Computed values

- (332) strontium nitride surface (No. 206): r2SCAN (remark: may be polar) specific surface energy 0.67 J m⁻²